crystal; space group; case; functional; remark; result
tetragonal YSc₂InN; P4/mmm, No. 123; (100) in-plane biaxial strain of +3%, no out-of-plane cell relaxation; OFR2; -; "density of states within about 0.2 eV of the Fermi level 0.528 states/eV per atom; energy relative to the unstrained cell 24.43 meV/atom; mean in-plane stress, positive in tension 6.643 GPa"
rhombohedral SbBSe; R3̄m, No. 166; -; MS-B86bl; -; density of states within about 0.2 eV of the Fermi level 0.132 states/eV per atom
tetragonal In₄GeS₃; I4/mmm, No. 139; pressure: 2 GPa; PBEsol+D3(BJ); -; density of states within about 0.2 eV of the Fermi level 0.259 states/eV per atom
trigonal ZrV₅C₄; P3m1, No. 156; in the ZrTi₅C₄ lattice; MS1; doubtful: a control may not isolate what it is meant to, or may not be quite as described; density of states within about 0.2 eV of the Fermi level 0.644 states/eV per atom